- monoclinic Al2PSb (#8): PET-OMat-S (machine-learned potential) volume 20.1 A^3/atom